{"formula": "Ba2La6O11 (barium lanthanum oxide)", "sg": "R-3m", "xc": "r2SCAN+rVV10", "volume [Å³/atom]": 17.3}
{"formula": "CsRbKTe3 (cesium rubidium potassium telluride)", "sg": "Amm2", "xc": "DD-r2SCANH with spin-orbit coupling", "excess of the least direct gap over the band gap by DD-r2SCANH [eV]": 0.56}
{"formula": "CsRbFe2Te4", "sg": "C2", "xc": "r2SCAN+rVV10", "computed least direct gap [eV]": 0.97}
{"formula": "NdSbO4 (neodymium orthoantimonate)", "sg": "P21/c", "xc": "DFT-r2SCAN", "density [g/cm³]": 6.85}
{"formula": "8H-zinc sulphide", "sg": "P63mc", "xc": "DFT-PBE", "density [g/cm³]": 4.01, "energy above competing phases [meV/atom]": -542, "cohesive energy [eV/atom]": 2.91, "observed": "ZnS (phase not stated): cohesive energy 3.18 eV per atom (printed per chemical bond, four bonds per atom pair); ZnS (wurtzite, P63mc): density 4.03 g/cm³"}
{"formula": "CaAl2S4 (calcium thioaluminate)", "sg": "I-4", "xc": "DFT-PBE", "density [g/cm³]": 2.21, "energy above competing phases [meV/atom]": 41, "cohesive energy [eV/atom]": 4.38}
{"formula": "Zr2PI2", "sg": "R-3m", "xc": "r2SCAN+rVV10", "volume [Å³/atom]": 26.7}
{"formula": "Mn5RhIr2 intermetallic", "sg": "Cmmm", "xc": "r2SCAN with spin-orbit coupling, self-consistent", "self-consistent anisotropy constant K in r2SCAN [MJ/m³]": 7.11, "self-consistent anisotropy energy per magnetic atom in r2SCAN [meV]": 0.982}